Calculated properties

crystal; case; theory; remark; result
ligand substitution [Cu(H2O)6]²⁺ + H2P2O7²⁻ ⇄ [Cu(H2P2O7)(H2O)5]⁰ + H2O in aqueous medium; ligand, in any protonation state: pyrophosphate; ωB97M-V/SMD//B3LYP-D4 with 12 explicit outer waters; "this method missed its lab check; the method's mean absolute error on like measurements is 1.8 log units"; "log10 of the binding constant at 25 °C 4.0; standard Gibbs energy of reaction at 25 °C -22.9 kJ/mol"
[Co(H2O)6]²⁺ + C5H7O2⁻ = [Co(C5H7O2)(H2O)4]⁺ + 2 H2O (aqueous); ligand, in any protonation state: acetylacetonate; PBE0-D3(BJ)/SMD//B3LYP-D4 with 12 explicit outer waters; "the same calculation in ωB97M-V/SMD missed its lab check; the method's mean absolute error on like measurements is 2.2 log units"; log10 of the binding constant at 25 °C 9.5